First-principles data

At the PBEsol on rescaled r²SCAN geometries level, brittle cleavage along a (10-10) sheet of Mo solutes occupying Ta lattice sites in tantalum(III) nitride (P-6m2) (WC-type structure, 2.95 Mo per nm² or 1 per 4 primitive cells of the plane, neutral cell, cut between atomic planes 1.70 Å apart, with N outermost on one side and Ta on the other) (remark: not checked against measurements; may be of another magnetic state) shows a rigid ΔW_sep per Mo atom (doped minus pure crystal) of -0.96 eV, an ideal cleavage strength (rigid separation, estimated at the opening where the r2SCAN stress peaks) of 59.1 GPa and an estimated change in peak cohesive stress (σ_max − σ_max,pure)/σ_max,pure at the r2SCAN peak-traction opening of -6.1 %.